| crystal | space group | system | theory | result |
|---|---|---|---|---|
| monoclinic RuMnAs6 | C2/m, No. 12 | - | r2SCAN | average QTAIM charge of Mn 0.86 e; average QTAIM charge of Ru 0.02 e; average QTAIM charge of As -0.15 e |
| Mg2TiIn4 | I4/mmm | - | r2SCAN | volume 22.7 Å³ per atom |
| orthorhombic SnGa3Ca4 | Pmm2, No. 25 | - | r2SCAN | average QTAIM charge of Ca 1.36 e; average QTAIM charge of Ga -1.30 e; average QTAIM charge of Sn -1.53 e |
| orthorhombic ScFeCsSe3 | Cmcm, No. 63 | - | r2SCAN+rVV10 | average QTAIM charge of Cs 0.80 e; average QTAIM charge of Fe 0.86 e; average QTAIM charge of Sc 1.78 e; average QTAIM charge of Se -1.15 e |
| orthorhombic Sn9Pd2Sr3 | Immm, No. 71 | - | r2SCAN | E_f -0.43 eV atom⁻¹ |
| monoclinic C6H10N2Na2O10S2Zn | P21/c, No. 14 | - | r2SCAN+rVV10 | sodium electric field gradient (V_zz) 0.94 ×10²¹ V/m²; Na quadrupolar asymmetry parameter η_Q 0.40; magnitude of the Na quadrupole coupling constant 2.37 MHz; highest ν_NQR(Na) 1.22 MHz; zinc electric field gradient (V_zz) -5.50 ×10²¹ V/m²; Zn quadrupolar asymmetry parameter η_Q 0.93 |
| CuAsSe | Pnma | - | r2SCAN | reflectance at a wavelength of 450 nm 38 %; reflectance at a wavelength of 550 nm 40 %; reflectance at a wavelength of 633 nm 39 %; reflectance at a wavelength of 650 nm 38 % |
| monoclinic MoTaTi | C2/m, No. 12 | - | r2SCAN | unscreened Drude plasma frequency ħω_p 4.14 eV; minimum unscreened plasma energy over polarizations 3.79 eV; lowest plasmon excitation energy 10.32 eV; −Re(ε)/Im(ε) at a wavelength of 633 nm 0.04; fraction of incident sunlight absorbed by an opaque specimen 37 %; daylight transmission at 10 nm thickness 20 % |
| triclinic C12H14N2O3 | P-1, No. 2 | - | r2SCAN + spin-orbit coupling | spin splitting ΔE_VB 0.00 meV; valence-band linear Rashba/Dresselhaus spin-splitting coefficient 0.00 eV Å; conduction-band spin splitting 0.00 meV; spin-splitting strength α in the conduction band 0.00 eV Å |
| trigonal Ti3HfC2Sb2 | P3m1, No. 156 | - | r2SCAN | B_0 147 GPa |
| Y3CuAu2Cd2In | Amm2 | - | r2SCAN | calculated electronic band gap E_g with SOC included 0.00 eV |
| Ba3UHf2O9 | P-3m1 | - | r2SCAN+U | effective valence band density of states (300 K) 1.6e+20 cm^-3; splitting between the top valence band and the next same-spin band 0.39 eV; energy distance to the opposite-spin VBM 3.00 eV |
| monoclinic PdNiO3 | C2/c, No. 15 | - | r2SCAN+U | electron m* at 2° relative to the a axis 1.4 m₀; electron effective mass along the b axis 1.6 m₀; electron effective mass m_e* at 2° from the (001) normal 4.0 m₀ |
| tetragonal Ru2LaCaGe2 | P4mm, No. 99 | recoil-free γ-ray resonance absorption by ruthenium-99 | r2SCAN | δ_IS (Ru, rel. to Ru metal) -0.43 mm/s; Ru quadrupole coupling constant 0.42 mm/s; ruthenium electric field gradient (V_zz) 5.39 ×10²¹ V/m²; Ru quadrupolar asymmetry parameter η_Q 0.50 |
| orthorhombic TaCrCuS4 | Imma, No. 74 | - | r2SCAN | Cr-site μ_spin magnitude (incl. SOC) 2.69 Bohr magnetons |
| rhombohedral Ba6SrZrB6O18 | R-3, No. 148 | - | r2SCAN | hydrostatic pressure coefficient of the energy gap 35.0 meV/GPa; calculated band-gap deformation potential dE_g/d ln V -2.38 eV; calculated derivative of the smallest direct gap with respect to ln V -1.66 eV; bulk modulus B 68.0 GPa |
| tetragonal Pd2BaGe2 | I4/mmm, No. 139 | - | r2SCAN | CIELAB lightness L* 82; CIELAB red-green coordinate a* -4; b* (CIELAB color) 19; CIE 1976 a,b chroma 19 |
| tetragonal Al2ScY | P4/mmm, No. 123 | - | r2SCAN | volume-normalised absorption cross-section of a small spherical particle in water over 400–700 nm 13 μm²/μm³; volume-normalised absorption cross-section of a small spherical particle in water over 700–1350 nm 3.4 μm²/μm³ |
| tetragonal Al5Ru4Co | P4/mmm, No. 123 | - | r2SCAN | mean Co spin magnetic moment including the spin polarization it induces 0.53 Bohr magnetons |
| monoclinic Bi2PtPdSr | P21/m, No. 11 | - | HSE06 | calculated VBM–CBM gap 0.00 eV |
| UFe2Ni | P4/mmm | - | r2SCAN | 3d-projected electron count per Ni site in the occupied bands 8.7; normalized first moment of the occupied Ni 3d projected density of states about E_F -2.45 eV |
| orthorhombic Ca6Si5N2 | Pmmn, No. 59 | - | r2SCAN | plasma frequency ω_p 2.02 eV; rms Fermi velocity ⟨v_F²⟩^(1/2) 5.26 ×10⁵ m/s; ρ_0 × λ 64.9 ×10⁻¹⁶ Ω m²; minimum plasma frequency 0.48 eV; maximum Drude plasma frequency 3.30 eV; resistivity–mean free path product along the best axis 24.6 ×10⁻¹⁶ Ω m² |
| monoclinic PbCl4 | C2/c, No. 15 | - | r2SCAN+rVV10 | B_0 10 GPa |
| Cm2PoS2 | P-3m1 | - | r2SCAN+rVV10 | E_f -1.95 eV atom⁻¹ |